First-principles data

r2SCAN meta-GGA predicts that TiTaS3 [P21/m, no. 11] (remark: metallic, and in good metals electrons carry most of the heat) has a K/G of 1.67, a longitudinal acoustic velocity of 5.15 km s⁻¹, a S-wave velocity V_S of 2.97 km s⁻¹, a Debye velocity of 3.30 km s⁻¹, a Debye temperature (Θ_D) of 377 K and a minimum lattice thermal conductivity of 0.91 W/mK.
r2SCAN meta-GGA gives Sr2CaPd [Pnma] an average partial charge on strontium by Bader partitioning of 1.05 e, an average partial charge on calcium by Bader partitioning of 0.62 e and an average partial charge on palladium by Bader partitioning of -2.71 e.